Computed values

| Compound | Space group | Case | Functional | Remark | Result |
|---|---|---|---|---|---|
| ZnSc2Se4 | Fd-3m | holes | r2SCAN+SOC | The undoped crystal's own electrons and holes change the coefficient by 10 μV/K or more up to 10¹⁸ per cm³ at 600 K and up to 10¹⁹ at 900 K, and the second set's often at heavier doping and lower temperature too. Those values, of which some even have their sign reversed, hang on the gap, and on giving electrons and holes the same relaxation time. r2SCAN usually makes a gap too narrow. HSE06 gives these bands a gap of 0.85 eV | thermopower at 300 K for a doping level of 1e+18 cm⁻³ 472 μV/K; thermopower at 300 K for a doping level of 1e+19 cm⁻³ 277 μV/K; thermopower at 300 K for a doping level of 1e+20 cm⁻³ 110 μV/K; thermopower at 300 K for a doping level of 1e+21 cm⁻³ 32 μV/K |
| ZrNb$_{3}$C$_{4}$ | R$\bar{3}$m | - | r2SCAN meta-GGA | - | temperature coefficient of resistivity at 300 K 0.41 % per K; resistivity ρ at T = 77 K 4.2 μΩ·cm; ρ$_{wire}$ (8 nm, 300 K, best of three axes) 49 μΩ·cm; current-weighted electron mean free path at 300 K 3.4 nm; Drude scattering time τ at 300 K 4.5 fs; electronic thermal conductivity κ$_{e}$ at 300 K estimated using the Wiedemann-Franz law 21 W/(m K) |
| Na$_{2}$ZnGe$_{2}$Se$_{6}$ | I4/mcm | evaluated at temperature T = 300 K | r2SCAN+rVV10 | - | κ-weighted median phonon group velocity for transport along the least conductive direction 1.3 km/s; median lifetime of heat-carrying phonons along the direction of lowest thermal conductivity 11 ps |
| Na$_{2}$ZrSe$_{3}$ | C2/m | - | r2SCAN+SOC | - | intrinsic σ/τ along the most conductive axis at 900 K 0.00061 ×10¹⁸ per Ω m s; undoped electrical conductivity normalised by relaxation time τ (second principal axis, 900 K) 0.00047 ×10¹⁸ per Ω m s; undoped electrical conductivity normalised by relaxation time τ (third principal axis, 900 K) 0.00021 ×10¹⁸ per Ω m s |
| ZnAu2F8 | P21/c | holes | HSE06+SOC | The holes are so heavy that they may hop rather than move in bands, which the calculation assumes | maximum S²σ/τ at 300 K 17 ×10¹⁰ W/(m K² s); maximum S²σ/τ at 600 K 23 ×10¹⁰ W/(m K² s); maximum S²σ/τ at 900 K 23 ×10¹⁰ W/(m K² s) |
| SrBe$_{3}$O$_{4}$ | P$\bar{6}$2c | evaluated at temperature T = 300 K | r2SCAN meta-GGA | - | lattice thermal conductivity κ$_{L}$ in the a direction 9.5 W/(m K); κ$_{ph}$ ∥ b 9.5 W/(m K); lattice thermal conductivity along the c axis 9.0 W/(m K) |
| orthorhombic Sr$_{2}$Si | - | - | r2SCAN meta-GGA | - | frequency of the most intense IR-active phonon 166 cm^-1; intensity of the strongest infrared line 550 km/mol; total infrared intensity 1816 km/mol; largest ω$_{LO}$ among the polar modes 252 cm^-1 |
| AgGaTeSe | Cc | hole transport | HSE06+SOC | - | thermopower at 900 K for a doping level of 1e+18 cm⁻³ 621 μV/K; thermopower at 900 K for a doping level of 1e+19 cm⁻³ 426 μV/K; thermopower at 900 K for a doping level of 1e+20 cm⁻³ 247 μV/K; thermopower at 900 K for a doping level of 1e+21 cm⁻³ 111 μV/K |